Calculated properties

compound, space group, functional, volume [Å³ per atom]
cubic Pb2SnZrO6, Fm-3m, r2SCAN, 13.9